First-principles data

non-crystalline InGaZnO4, In atom (with a share of the trapped electrons; neighbours O at 2.01, 2.17 and 2.22 Å; nearest metal In at 2.81 Å; 2.04 Å from the defect) at an O vacancy (charge 0; the missing O was bonded to 3 In and 1 Zn; nearest metals In at 1.5 Å, In at 2.0 Å, In at 2.4 Å, Zn at 2.5 Å and Zn at 3.1 Å) by r2SCAN (remark: such values missed their lab check, which had only other elements; a learned potential made the glass) -> quadrupole coupling C_Q of ¹¹⁵In -389 MHz, field-gradient asymmetry η 0.28
the gas-phase dissociation HfCl3(NCO) → HfCl2(NCO) + Cl by ωB97M-V//ωB97X-D3(BJ) (remark: not checked against measurements) -> bond dissociation energy at 0 K 5.28 eV
bare Cu(111) surface, surface Cu atom (bonded to 9 Cu, and to Cl and Mo of the adsorbate; 0.1 Å above the adsorbate-free surface's top heavy atom; one of 2 alike) beside the adsorbed product of the step MoCl3* → MoCl2* + Cl* (earlier: MoCl5 dissociates at its bond to Cl, then the fragment gives Cl to the face), adsorbed at an areal density of 1.14/nm² by r²SCAN ΔSCF on r²SCAN+rVV10 geometries (remark: its lab check passed, but had no case like this; the product may have lower forms) -> core-level Cu 2p3/2 binding energy (from the Fermi level, calibrated to one measured line) 932.61 eV, core-level Cu 2p3/2 binding-energy shift (relative to the substrate's own line) -0.19 eV, initial-state part of the Cu 2p3/2 shift (relative to the substrate's own line) -0.29 eV, final-state (screening) part of the Cu 2p3/2 shift (relative to the substrate's own line) 0.10 eV
amorphous multicomponent oxide with In, Ga and Zn cations in a mole ratio of 4:1:1, O atom (bonded to 1 In, 2 Ga and 1 Zn at 1.92 to 2.27 Å), pristine structure from quench run 4 by r²SCAN with semicore states (remark: such values missed their lab check; a learned potential made the glass; the sign means little, as η is near 1) -> quadrupole coupling C_Q of ¹⁷O 2.80 MHz
amorphous indium-gallium oxide (3:1 In:Ga), Ga atom (bonded to 4 O; 3.69 Å from the defect) at interstitial H (charge -1; as a hydroxyl; nearest metals In at 2.7 Å, In at 2.7 Å, In at 2.7 Å, Ga at 2.8 Å and In at 3.2 Å) by LAK on r²SCAN geometries (remark: such values missed their lab check; a learned potential made the glass; metals trap two of the electrons, and in HSE06 such forms are almost never as stable as charge +1; includes a lasting rearrangement of the glass) -> quadrupole coupling C_Q of ⁷¹Ga 11.6 MHz
amorphous multicomponent oxide with In, Ga and Zn cations in a mole ratio of 2:1:2, In atom (neighbours O at 2.01, 2.06, 2.16 and 2.22 Å; nearest metal Zn at 3.02 Å; 2.54 Å from the defect) at an O vacancy (charge +2; the missing O was bonded to 3 In; nearest metals In at 2.5 Å, In at 2.5 Å, In at 2.5 Å, In at 3.3 Å and Zn at 3.4 Å) by r²SCAN ΔSCF (remark: not checked against measurements; a learned potential made the glass; includes a lasting rearrangement of the glass; without the cell's charged background, about 0.2 eV higher per unit of positive charge) -> core-level In 3d binding-energy shift (relative to its element's mean in the defect-free film) 0.71 eV
amorphous multicomponent oxide with In, Ga and Zn cations in a mole ratio of 4:2:3, O atom (neighbours Ga at 1.87 Å (which has 4 O), In at 2.13 Å (4 O), In at 2.16 Å (5 O); 2.76 Å from the defect) at an O vacancy (charge 0; the missing O was bonded to 1 In, 1 Ga and 2 Zn; nearest metals Ga at 1.7 Å, Zn at 1.9 Å, Zn at 2.0 Å, In at 2.9 Å and Ga at 3.2 Å) by HSE06 ΔSCF on r²SCAN geometries (remark: not checked against measurements; a learned potential made the glass) -> core-level O 1s binding-energy shift (relative to its element's mean in the defect-free film) -0.13 eV
HI adsorbed on Si-terminated NbSi2(10-12) by rev-vdW-DF2 -> zero-point energy change on adsorption 0.03 eV, net Bader charge on the adsorbate 0.01 e, work function change on adsorption (one adsorbate per 1.53 nm²) -0.36 eV, highest harmonic wavenumber of the adsorbate 1942 cm-1
bare Ru(0001), reaction [CH3S]* + HfCp(NMe2)3 → NMe2* + [CH3S]Hf(C5H5)(NMe2)2 (HfCp(NMe2)3 = (cyclopentadienyl)tris(dimethylamido)hafnium) at a full inhibitor layer of methanethiol (bound by MeSH → CH3S* + ½ H2; 6.3 per nm²), 1.57 nm² cell by rev-vdW-DF2//r²SCAN+rVV10 (remark: not checked against measurements; from a constrained structure, not a true saddle) -> transition-state energy (relative to the separated reactants) 2.82 eV, activation barrier (from the adsorbed state) 3.37 eV
holes self-trapped as a peroxide in the +2 charge state in amorphous gallium zinc oxide (Ga:Zn atomic ratio 1:1), on atoms within a few Å of an O site at the top of the valence band, originally bonded to Zn at 1.91 Å, Zn at 1.99 Å, Zn at 2.02 Å, Zn at 2.05 Å, Fermi level at the conduction band minimum, against the perfect film by HSE06 (relaxed in HSE06) (remark: a learned potential made the glass; not checked against measurements, and a related check on crystals missed; one site in one model) -> formation energy (charge +2) 4.88 eV
wurtzite BeO (P63mc), Li on Be's site, with the pure elements as reservoirs by rev-vdW-DF2 with HSE06 band edges (remark: not checked against measurements) -> formation energy with Fermi level in mid gap 1.21 eV, most stable charge with Fermi level in mid gap -1 e
HfO2(-111) (monoclinic, fluorinated, 18.3 F/nm²), one impact of a neutral 5 eV Cl atom, incident along the normal, on a line that passes 1.14 Å from F 1.0 Å above the top and 1.30 Å from Hf 0.5 Å below the top, slab at 0 K, at the moment of the greatest force on the projectile by PBEsol on r²SCAN geometries (remark: not checked against measurements; one trajectory, not a mean) -> potential energy (relative to the slab at rest and the projectile far away) 1.13 eV